tetradymite (Te2Bi2S) (R-3m) | r²SCAN+D3(BJ) | heat of formation -0.36 eV atom⁻¹
Ti$_2$Nb$_3$CN$_4$ (P$\bar{6}$m2) | hybrid DFT (HSE06) (remark: doubtful: it includes the strain energy of another functional's geometry) | heat of formation -1.12 eV atom⁻¹